α-quartz silica (space group P3_221), Hf-Cu pair (Hf_Si–Cu_i), charge +2, spin 1/2, about C1 symmetry, nucleus: Si with 4 O at 1.57 to 1.68 Å, 2.77 Å from the atom with the most spin
functional: HSE06 hybrid DFT
spin density integrated over the atom's Voronoi cell: 0.000 electrons
d-projected spin magnetization within the atom's PAW sphere: -0.001 electrons

4H-silicon carbide, B-F pair (B_C–F_i), 4H polytype, charge -1, spin 1/2, on the quasi-cubic site of C, about Cs symmetry, nucleus: Si with 3 C at 1.88 to 1.90 Å and 1 B at 1.91 Å, 1.91 Å from the atom with the most spin
functional: HSE06 hybrid DFT
remark: this charge is never the stable one
spin density integrated over the atom's Voronoi cell: 0.056 electrons
net s-electron spin within the atom's projector augmented-wave sphere: 0.004 electrons
net p-electron spin within the atom's projector augmented-wave sphere: 0.025 electrons
d-projected spin magnetization within the atom's PAW sphere: 0.012 electrons

HfO2 (space group Pca21), In on Hf's site, charge 0, spin 1/2, about C1 symmetry, nucleus: Hf with 7 O at 2.04 to 2.22 Å, 2.04 Å from the atom with the most spin
functional: PBEsol on HSE06 geometries
remark: a lower, rearranged state exists; the electron may be partly the host's own
spin density integrated over the atom's Voronoi cell: -0.011 electrons

wurtzite aluminum nitride (space group P6_3mc), Ga-vacancy pair (Ga_Al–V_N), charge 0, spin 1/2, about C1 symmetry, nucleus: Ga with 3 N at 1.97 to 2.00 Å, part of the defect and with the most spin
functional: HSE06 hybrid DFT
spin density integrated over the atom's Voronoi cell: 0.266 electrons
net s-electron spin within the atom's projector augmented-wave sphere: 0.099 electrons
net p-electron spin within the atom's projector augmented-wave sphere: 0.090 electrons
d-projected spin magnetization within the atom's PAW sphere: 0.001 electrons